First-principles data

ZrHfBiO6 (Cmm2) by r²SCAN → single-crystal elastic constant C11 399 GPa, single-crystal elastic constant C12 13.8 GPa, single-crystal elastic constant C13 149 GPa, single-crystal elastic constant C22 358 GPa, single-crystal elastic constant C23 118 GPa, single-crystal elastic constant C33 391 GPa
Ga4Au3AgBa2 (P-4m2) by r²SCAN → single-crystal elastic constant C11 107 GPa, single-crystal elastic constant C12 33.0 GPa, single-crystal elastic constant C13 60.1 GPa, single-crystal elastic constant C33 79.2 GPa, single-crystal elastic constant C44 23.8 GPa, single-crystal elastic constant C66 9.2 GPa
Sc2SbSe (R-3m) by r²SCAN → single-crystal elastic constant C11 132 GPa, single-crystal elastic constant C12 37.9 GPa, single-crystal elastic constant C13 55.7 GPa, single-crystal elastic constant C33 124 GPa, single-crystal elastic constant C44 63.3 GPa, single-crystal elastic constant C14 18.0 GPa
MgScLa3 (C2/m) by r²SCAN → single-crystal elastic constant C46 2.8 GPa
NiCa2AsO6 (P21/m) by r2SCAN+U → single-crystal elastic constant C44 107 GPa, single-crystal elastic constant C55 47.3 GPa, single-crystal elastic constant C66 100 GPa, single-crystal elastic constant C15 -10.1 GPa, single-crystal elastic constant C25 3.7 GPa, single-crystal elastic constant C35 -10.8 GPa
Al5Zn (Cmmm) by r²SCAN → single-crystal elastic constant C11 148 GPa, single-crystal elastic constant C12 63.7 GPa, single-crystal elastic constant C13 58.0 GPa, single-crystal elastic constant C22 148 GPa, single-crystal elastic constant C23 65.8 GPa, single-crystal elastic constant C33 147 GPa
TlHCO2 (Pnna) by r²SCAN → single-crystal elastic constant C11 20.9 GPa, single-crystal elastic constant C12 6.9 GPa, single-crystal elastic constant C13 4.3 GPa, single-crystal elastic constant C22 22.5 GPa, single-crystal elastic constant C23 16.2 GPa, single-crystal elastic constant C33 20.0 GPa
In2Ag9Mg (P4/mmm) by r²SCAN → single-crystal elastic constant C11 106 GPa, single-crystal elastic constant C12 82.3 GPa, single-crystal elastic constant C13 85.4 GPa, single-crystal elastic constant C33 102 GPa, single-crystal elastic constant C44 47.6 GPa, single-crystal elastic constant C66 39.2 GPa
SrCu2GeS4 (P3221) by r²SCAN → single-crystal elastic constant C11 107 GPa, single-crystal elastic constant C12 40.2 GPa, single-crystal elastic constant C13 43.6 GPa, single-crystal elastic constant C33 114 GPa, single-crystal elastic constant C44 32.3 GPa, single-crystal elastic constant C14 -1.5 GPa
SrUO8Se2 (P-1) by r²SCAN → single-crystal elastic constant C45 3.2 GPa, single-crystal elastic constant C46 5.8 GPa, single-crystal elastic constant C56 3.7 GPa
ZnPtPd (Pm) by r²SCAN → single-crystal elastic constant C44 64.7 GPa, single-crystal elastic constant C55 38.6 GPa, single-crystal elastic constant C66 80.7 GPa, single-crystal elastic constant C15 -12.3 GPa, single-crystal elastic constant C25 14.4 GPa, single-crystal elastic constant C35 -5.3 GPa
Gd2BaS4 (Pnma) by r2SCAN+rVV10 → single-crystal elastic constant C11 83.8 GPa, single-crystal elastic constant C12 37.6 GPa, single-crystal elastic constant C13 36.0 GPa, single-crystal elastic constant C22 122 GPa, single-crystal elastic constant C23 49.8 GPa, single-crystal elastic constant C33 110 GPa